DFT results

Crystal; Symmetry; Method; Formation energy [eV/atom]
AlSb(BO3)2; C2; HSE06; -2.37
Ba2Zn2(AsO4)2(TeO3); P21/c; PBE0; -1.87
SrAg2SiSe4; I222; HSE06; -0.87
MoTeSe; Pnma; r2SCAN+D4; -0.52